Relaxed structures from a DFT study of a free-standing 1.62 nm diameter [110] nanowire of TaAs (I41md); 58 atoms per repeat

They can include metastable forms, forms that only their symmetry keeps from distorting, and reference structures, such as a clean host or a free molecule. Many lattices were held, and may come from another functional.

A wire (29 As and 29 Ta atoms), relaxed in r2SCAN:
58
Lattice="4.8713 0 0 0 27 0 0 -13.5 23.3827" pbc="T F F"
As 3.706 3.328 5.445
As 1.263 6.002 5.63
As 1.268 0.534 5.772
As 1.094 9.958 5.787
As 3.564 12.971 5.893
Ta 3.702 1.029 6.539
Ta 1.272 3.322 6.492
Ta 3.694 5.747 6.532
Ta 3.532 10.35 6.584
Ta 1.133 12.52 6.624
Ta 3.609 3.142 8.247
Ta 1.172 5.588 8.261
Ta 3.61 8.026 8.261
Ta 1.213 0.882 8.365
Ta 1.186 10.547 8.394
Ta 3.576 12.813 8.501
As 3.649 0.389 9.078
As 3.623 5.601 9.205
As 1.179 8.031 9.169
As 1.125 13.292 9.172
As 1.164 3.222 9.253
As 3.616 10.432 9.301
Ta 2.017 -0.2 11.01
Ta 4.792 1.818 11.095
Ta 2.408 4.418 11.138
Ta 2.773 13.799 11.138
Ta 4.836 6.806 11.154
Ta 2.382 9.199 11.186
Ta 4.866 11.766 11.188
As 4.523 -0.747 12.024
As 2.397 2.017 12.063
As 4.834 4.355 12.105
As 2.397 6.797 12.135
As 4.826 9.229 12.157
As 2.389 11.57 12.161
As 0.272 14.327 12.154
Ta 3.697 0.802 13.899
Ta 1.08 12.749 14.018
Ta 1.188 3.091 14.073
Ta 3.625 5.583 14.062
Ta 1.16 7.964 14.088
Ta 3.595 10.451 14.145
As 1.313 0.543 14.971
As 3.609 3.169 14.982
As 1.185 5.541 15.06
As 3.6 7.983 15.086
As 1.174 10.362 15.053
As 3.468 12.982 15.098
Ta 2.266 2.105 16.905
Ta 4.795 4.304 16.958
Ta 2.39 6.746 17.023
Ta 4.859 9.185 17.007
Ta 2.511 11.386 16.997
As 4.666 1.548 17.537
As 0.113 11.926 17.644
As 2.369 4.335 18.061
As 4.826 6.731 18.107
As 2.413 9.131 18.112
